Compound  Symmetry  System  Functional  Remark  Result
ZnCdO4  P21/c  -  DFT-r2SCAN  -  formation energy from the elements -0.75 eV/atom
KCaAt<sub>3</sub>  P6<sub>3</sub>/mmc, hexagonal  -  DFT-r2SCAN  -  m<sub>h</sub>* (harmonic average over directions) 0.878 m_e
Pb<sub>3</sub>CdS<sub>2</sub>Se<sub>2</sub>  R3m, rhombohedral  -3% uniaxial strain along [11-20]  DFT-PBEsol  -  strain energy 4.190 meV/atom; uniaxial normal stress (compression negative) -1.774 GPa
AlBAs<sub>2</sub>  P-4m2, tetragonal  -1% biaxial strain in the (001) plane  RS-DDH  -  theoretical smallest valence-to-conduction band gap at the same k-point 1.294 eV
Si3C  P3m1  at 15 GPa  WC  -  theoretical E<sub>g</sub> 0.00 eV
LaGe2TaO8  I-4  -  r2SCAN+D3(BJ)-ATM  -  formation energy from the elements -2.57 eV/atom
YInW2O8  P-3m1  -  PET-MAD-S 1.6 (machine-learned potential)  -  elastic stiffness c44 8.78 GPa; Poisson's ratio (Voigt–Reuss–Hill average) 0.347; isotropic aggregate V<sub>P</sub> 3.265 km s⁻¹; aggregate shear-wave velocity V<sub>S</sub> 1.580 km s⁻¹; Debye temperature (elastic) 197.0 K
ZrPtS3Te  P3m1  on the lattice of ZrHfS3Te  r2SCAN+rVV10  without LO-TO splitting  highest Γ-point phonon frequency 318 cm^-1